First-principles data

* Cs₂PbMnCl₆ in Fm3̄m: HSE06 lowering of the HSE06 energy gap when all spins are set parallel 0.55 eV, HSE06 energy gap of the FM spin configuration 3.49 eV
* SmTbMn₂O₆ in P2₁/m: HSE06 (remark: 4f levels left out) lowering of the HSE06 energy gap when all spins are set parallel 0.83 eV, HSE06 energy gap of the FM spin configuration 1.75 eV
* gamma-Fe₂SiO₄ in Fd3̄m: HSE06 lowering of the HSE06 energy gap when all spins are set parallel 0.62 eV, HSE06 energy gap of the FM spin configuration 2.59 eV
* Sr₂MnInO₅ in Ima2: HSE06 lowering of the HSE06 energy gap when all spins are set parallel 1.67 eV, HSE06 energy gap of the FM spin configuration 1.30 eV
* Cs2ZnMnF6 in P4/mmm: HSE06 lowering of the HSE06 energy gap when all spins are set parallel 0.89 eV, HSE06 energy gap of the FM spin configuration 4.56 eV
* Ca5Mn2O7 in P-1: HSE06 lowering of the HSE06 energy gap when all spins are set parallel 0.80 eV, HSE06 energy gap of the FM spin configuration 3.61 eV
* Li2FeF6 in C2/m: HSE06 lowering of the HSE06 energy gap when all spins are set parallel 0.21 eV, HSE06 energy gap of the FM spin configuration 2.00 eV
* Rb2KFeF6 in I4/m: HSE06 lowering of the HSE06 energy gap when all spins are set parallel 0.10 eV, HSE06 energy gap of the FM spin configuration 5.32 eV
* Rb3CrF6 in Fm-3m: HSE06 lowering of the HSE06 energy gap when all spins are set parallel 0.03 eV, HSE06 energy gap of the FM spin configuration 6.04 eV
* rhombohedral FeF₃ in R3̄c: HSE06 lowering of the HSE06 energy gap when all spins are set parallel 1.55 eV, HSE06 energy gap of the FM spin configuration 3.90 eV
* Mn(PO4)F in P-1: HSE06 lowering of the HSE06 energy gap when all spins are set parallel 0.07 eV, HSE06 energy gap of the FM spin configuration 1.92 eV
* Cs₂FeSnF₆ in Immm: HSE06 lowering of the HSE06 energy gap when all spins are set parallel 0.00 eV, HSE06 energy gap of the FM spin configuration 3.75 eV
* spinel ZnFe₂O₄ in Fd3̄m: HSE06 lowering of the HSE06 energy gap when all spins are set parallel 0.41 eV, HSE06 energy gap of the FM spin configuration 2.43 eV